First-principles data

Task: estimate the MACE-MPA-0 (machine-learned potential) result for LuZnPO [R-3m] (+2.4% uniaxial strain along [0001]).
Answer: volume 16.2 Å³ per atom